Compound, Symmetry, Case, Method, Remark, Result, observed
K2AcBiTe4, No. 10, -, r²SCAN-L, -, hole effective mass (harmonic mean over directions) 0.660 m0, -
ordered Ga0.5In0.5P0.75As0.25, No. 119, -, PET-OMAD-S (machine-learned potential), -, energy per atom referenced to the Cmm2 atomic arrangement 11.91 meV/atom, -
Zr3TaPt4Pd8, I4/mmm, -, r²SCAN, -, average volume per atom 15.9 Å3/atom, -
InGa3N3As, No. 160, -, PET-OMAD-S (machine-learned potential), -, ΔH_f -0.31 eV/atom, -
niobium(IV) oxide, No. 14, -, HSE06, -, unit-cell parameter a 5.670 Å; length of lattice vector b 4.837 Å; c-axis lattice parameter 5.693 Å; D_calc 5.963 g/cm3; mean distance to the closest neighbouring atom 1.945 Å; angle β between the conventional lattice vectors a and c 117.0 °, "NbO2 (tetragonal, I41/a): density 5.9 g/cm³ (theoretical density)"
Zr3InN, No. 221, uniaxially strained by -1% along [001], BEEF-vdW, -, σ_uniaxial (tensile > 0) 1.006 GPa, -
SnBrI, Pnma, on the lattice of SnClI, rVV10, -, hole effective mass (harmonic mean over directions) 0.470 m0; polycrystalline shear modulus in the Voigt-Reuss-Hill approximation 12.72 GPa; modulus of elasticity (Hill average) 33.34 GPa; ν_H 0.310, -
MgLaLuO4, No. 39, P = 6 GPa, PBEsol, doubtful, hole effective mass (harmonic mean over directions) 1.771 m0, -
Sc5AgAu4, No. 123, -, SCAN+rVV10, -, average volume per atom 18.9 Å3/atom, -
MgSc2SnN4, No. 25, -, HSE06, -, "calculated direct gap E_g,dir 1.797 eV", -
nickelous carbonate, No. 167, -, r²SCAN, not the ground state, unit-cell parameter a 4.598 Å; c-axis lattice parameter 14.61 Å; D_calc 4.422 g/cm3; mean distance to the closest neighbouring atom 1.444 Å; shortest center-to-vertex distance in the Ni coordination polyhedron 2.065 Å; maximum distance from Ni to its first-shell neighbors 2.065 Å, "a = 4.609, c = 14.737 Å (gaspeite), density 4.389 g/cm³ (rhombohedral)"
Ba2In7Sn, No. 115, -, PET-OMat-S (machine-learned potential), -, polycrystalline shear modulus in the Voigt-Reuss-Hill approximation 7.06 GPa; modulus of elasticity (Hill average) 19.81 GPa; elastic tensor component C11 38.69 GPa; elastic tensor component C12 30.79 GPa; elastic tensor component C13 30.05 GPa; elastic tensor component C33 47.78 GPa, -